When Ca2Co2O5 (No. 123) is calculated with GGA-PBEsol (remark: not the ground state; doubtful), the magnetic moment is 0.33 μ_B/atom.

We ran GGA-PBEsol on DyTi2InGa3 (No. 42) (strained +5.4% in shear between [001] and [010]) (remark: doubtful: the cells may be in different spin or electronic states, so their differences needn't come from the stated change) and found that its magnetic moment is 0.66 μ_B/atom.

When HfCoCu4 (No. 216) is calculated with HSE06 hybrid DFT, the magnetic moment is 0.27 μ_B/atom.

When Cr3GaTiSe8 (No. 160) (magnetic moments in a 120° arrangement) is calculated with GGA-PBEsol, the magnetic moment is 0.00 μ_B/atom.

When L12 FePt3 (No. 221) (pressure: 7.5 GPa) is calculated with r2SCAN meta-GGA (remark: not the ground state), the magnetic moment is 1.16 μ_B/atom. In experiments on FePt3 (disordered, Fm-3m) at ambient pressure, the saturation moment per atom is 1 μB (disordered by plastic deformation, 24.9 at.% Fe).

When MnNbZn4 (No. 216) (fixed TiNbZn4 cell) is calculated with vdW-DF, the magnetic moment is 0.10 μ_B/atom.

When MnTe2 (No. 166) is calculated with DFT-LDA, the magnetic moment is 0.99 μ_B/atom.

We ran r²SCAN+rVV10 on Y2NiO4 (I4/mmm) and found that its magnetic moment is 0.00 μ_B/atom.

We ran WC on TiIrCo4 (No. 216) and found that its magnetic moment is 0.96 μ_B/atom.

When NpRh2Ge2 (I4/mmm) (+0.5% biaxial strain in the (110) plane) is calculated with AM05, the magnetic moment is 0.82 μ_B/atom.

We ran HSE06 hybrid DFT on Cs2FeSe2 (Ibam) and found that its magnetic moment is 0.80 μ_B/atom.

When LaTi2BiO6 (No. 107) is calculated with GGA-PBEsol (remark: doubtful: two programs disagree under PBEsol), the magnetic moment is 0.08 μ_B/atom.